{"compound": "amorphous InGaZnO4 (cooled at 270 K/ps)", "system": "O atom (bonded to 2 In and 2 Zn at 1.99 to 2.12 Å), defect-free, quenched sample 6", "method": "r²SCAN with semicore states", "remark": "such values missed their lab check; a learned potential made the glass; the sign means little, as η is near 1", "quadrupole coupling C_Q of ¹⁷O [MHz]": -2.62}